First-principles data

formula	symmetry	theory	remark	result
Bi1 Nb3 Ni1 O13 Pb3	#7	r2SCAN	-	largest atom-resolved magnetic moment 1.64 μ_B; saturation magnetization 0.00 T; min(E_non-FM) − EFM -4 meV per magnetic atom
Fe3 Na4 O16 P4 Sr1	#6	r²SCAN+U	the magnetic order is undecided	largest atom-resolved magnetic moment 3.42 μ_B; saturation magnetization 0.14 T; min(E_non-FM) − EFM -2 meV per magnetic atom
Hf2IrAl3	P63/mmc	r2SCAN	-	largest atom-resolved magnetic moment 0.30 μ_B; saturation magnetization 0.14 T; absolute spin polarisation at the Fermi level 21 %; min(E_non-FM) − EFM 18 meV per magnetic atom
O9 Ta2 V4	#167	r²SCAN+U	-	largest atom-resolved magnetic moment 2.10 μ_B; saturation magnetization 0.00 T; min(E_non-FM) − EFM -293 meV per magnetic atom
Cu1 Gd1 La1 O6 Ti1	#4	HSE06	-	largest atom-resolved magnetic moment 6.85 μ_B; saturation magnetization 0.00 T; min(E_non-FM) − EFM -45 meV per magnetic atom
Mo2O3F	P21	r2SCAN	-	largest atom-resolved magnetic moment 0.67 μ_B; saturation magnetization 0.00 T; min(E_non-FM) − EFM -33 meV per magnetic atom
N4 Sc2 Zr3	#164	r2SCAN	the magnetic order is undecided	largest atom-resolved magnetic moment 0.06 μ_B; saturation magnetization 0.04 T; absolute spin polarisation at the Fermi level 30 %
Ge2 Mn2 Sc1	#139	r2SCAN	-	largest atom-resolved magnetic moment 3.31 μ_B; saturation magnetization 0.00 T; absolute spin polarisation at the Fermi level 0.00 %; min(E_non-FM) − EFM -36 meV per magnetic atom